Simulation summary

Calculations on hexagonal Sc6FeSb2 in P-62m, no. 189 (-3% biaxial strain in the (0001) plane, other dimensions held) with r2SCAN+rVV10 yield a computed band gap of 0.00 eV.
With DFT-LDA, we obtain for trigonal ordered In0.25Ga0.75Se in P3m1, no. 156 a volume of 25.0 Å³/atom.
Calculations on monoclinic IrCoSi in Pm, no. 6 with DFT (PBEsol) yield a density of 12.91 g/cm³, a mean distance to the nearest neighbour of 2.346 Å, a lattice constant a of 5.194 Å, a lattice constant b of 3.815 Å, a lattice constant c of 7.249 Å and a β of the conventional cell of 90.08 °.
With r2SCAN+rVV10, we obtain for PbAl2HfO6 in P4/mmm (remark: doubtful) a hole mass (harmonic mean over directions) of 0.474 m_e.
Calculations on cubic ZnAl2S4 in Fd-3m, no. 227 with DFT (PBEsol) yield a lattice constant a of 9.976 Å, a density of 3.313 g/cm³ and a mean distance to the nearest neighbour of 2.343 Å. When it is measured, a = 9.988 Å (α, spinel) and the density is 3.29 g/cm³ (spinel, X-ray density).
Calculations on monoclinic ordered TiSi0.5Ge0.5 in P2/m, no. 10 (+3% biaxial strain in the (001) plane, other dimensions held) with DFT (PBEsol) (remark: without LO-TO splitting) yield a highest zone-center phonon of 313 cm-1.
Calculations on tetragonal NaNdO2 in I4_1/amd, no. 141 (on the lattice of NaGdO2) with PBEsol+U (remark: doubtful: the cell isn't fully relaxed) yield a magnetic moment of 0.75 μB/atom.
Calculations on tetragonal ordered Hf0.5Zr0.5O2 in I4_1/a, no. 88 with MACE-MPA-0 (machine-learned potential) yield a formation energy of -3.59 eV/atom.